iridium platinum silver oxide IrPt₂AgO₆ (space group #146)
functional: r2SCAN+D3(BJ)-ATM
ΔEf: -0.41 eV atom⁻¹

magnesium lanthanum antimonide Mg₈LaSb₆ (space group #148)
functional: LDA
remark: doubtful: it includes the strain energy of another functional's geometry
ΔEf: -0.49 eV atom⁻¹

intermetallic TaPd₂Zn (space group #123)
functional: r2SCAN+SOC
remark: doubtful: it includes the strain energy of another functional's geometry
ΔEf: -0.44 eV atom⁻¹

yttrium zirconium nitride YZr₂N₃ (space group #164)
functional: r2SCAN+SOC
ΔEf: -1.97 eV atom⁻¹

Li4ZnN2 (space group R-3m)
functional: LDA
remark: doubtful: it includes the strain energy of another functional's geometry
ΔEf: -0.56 eV atom⁻¹

InGa2AlP3N (space group Cm)
functional: MACE-MPA-0 (machine-learned potential)
ΔEf: -0.33 eV atom⁻¹

intermetallic TaNb₆Ru₇ (space group #12)
functional: HSE
remark: doubtful: it includes the strain energy of another functional's geometry
ΔEf: -0.49 eV atom⁻¹

Ag₂HgGeO₂Te₂ (space group #5)
functional: GGA-PBEsol
ΔEf: -0.40 eV atom⁻¹

intermetallic CoNiCu₆ (space group #156)
functional: HSE
remark: doubtful: it includes the strain energy of another functional's geometry
ΔEf: 0.03 eV atom⁻¹

Ta₂Pt₃S₂Se₈ (space group #12), two-dimensional structure, number of layers: 1
functional: r2SCAN+D3(BJ)
ΔEf: -0.52 eV atom⁻¹

Al₃BN₂P₂ (space group #156)
functional: r2SCAN+D3(BJ)-ATM
ΔEf: -0.80 eV atom⁻¹

ordered Na₀.₇₅Li₀.₂₅AuBr₂ (space group #166)
functional: PET-OMat-S (machine-learned potential)
ΔEf: -0.93 eV atom⁻¹

intermetallic SrCaRhGa (space group #160)
functional: r²SCAN
ΔEf: -0.53 eV atom⁻¹

PtSTe (space group #8)
functional: r2SCAN+D3(BJ)
ΔEf: -0.41 eV atom⁻¹

tantalum telluride Ta₅Te₂ (space group #139), two-dimensional structure, number of layers: 1
functional: PET-OMAD-S (machine-learned potential)
remark: doubtful: it includes the strain energy of another functional's geometry
ΔEf: -0.18 eV atom⁻¹

CuInSnTe₂Se₂ (space group #1)
functional: PET-MAD-S 1.6+D3(BJ) (machine-learned potential)
ΔEf: -0.37 eV atom⁻¹